First-principles data

r2SCAN gives Re8CrFeSi6 in I-42m a formation energy of -0.15 eV/atom. BLYP gives Mg2ZnSi in Amm2 (remark: doubtful: it includes the strain energy of another functional's geometry) a formation energy of -0.08 eV/atom. PBEsol predicts that MgZrO3 (magnesium zirconium trioxide) in I4/mcm has a formation energy of -2.86 eV/atom. r2SCAN+D3(BJ)-ATM gives PtAu4Ag4 in I4/mmm a formation energy of -0.06 eV/atom. r2SCAN+SOC predicts that HfZrNb2Sn2 in I4mm (remark: doubtful: it includes the strain energy of another functional's geometry) has a formation energy of -0.41 eV/atom. PBEsol gives BaSrSnO4 in Cmc2_1 a formation energy of -2.49 eV/atom. r2SCAN gives Hf2N2O in P21/m a formation energy of -2.37 eV/atom. r2SCAN predicts that Ti6Ru4CuRh in I4/mmm has a formation energy of -0.71 eV/atom. SevenNet-l3i5 (machine-learned potential) predicts that Co8Fe5RuNi2 in Fmm2 has a formation energy of -0.02 eV/atom. r2SCAN gives SrInAlTe4 in P4/nbm a formation energy of -0.97 eV/atom. PET-OMat-S (machine-learned potential) predicts that PtCoRh4Al6 in Amm2 has a formation energy of -0.96 eV/atom. HSE06 gives Cu3Al in P6_3/mmc (remark: doubtful: it includes the strain energy of another functional's geometry) a formation energy of -0.19 eV/atom. Experimentally, Cu3Al (phase not stated) has a formation enthalpy of -16.8 kcal/mol, or -0.182 eV/atom (298 K). LAK gives Li3SbO4 (lithium orthoantimonate) in P2/c (remark: doubtful: it includes the strain energy of another functional's geometry) a formation energy of -2.13 eV/atom. SCAN+rVV10 predicts that Mg2Sc4Sn3Si in Amm2 (remark: doubtful: it includes the strain energy of another functional's geometry) has a formation energy of -0.63 eV/atom. PBEsol predicts that Sc8CS4 in R-3m has a formation energy of -1.39 eV/atom. LDA gives TiNbSb in P4/nmm (remark: doubtful: it includes the strain energy of another functional's geometry) a formation energy of -0.32 eV/atom. r2SCAN+D3(BJ)-ATM gives Ga3AlAs2Sb2 in Amm2 a formation energy of -0.31 eV/atom. RPA@r2SCAN predicts that GaB5N6 in P-62m has a formation energy of -0.96 eV/atom. r2SCAN gives Cu2MoSe4 in I-42m (remark: doubtful: it includes the strain energy of another functional's geometry) a formation energy of -0.43 eV/atom. r2SCAN+rVV10 gives Ca2MnIr4P3 in P-4m2 (remark: not the ground state) a formation energy of -0.84 eV/atom. PBEsol predicts that Ta4W5 in I4/mmm has a formation energy of -0.08 eV/atom. r2SCAN+rVV10 gives MgSnSi2O6 in R3 (remark: doubtful: it includes the strain energy of another functional's geometry) a formation energy of -2.59 eV/atom. HSE06 predicts that SrCd6Ag4 in P-6m2 has a formation energy of -0.13 eV/atom. r2SCAN gives Hf3ZrO2 in Imma a formation energy of -1.83 eV/atom.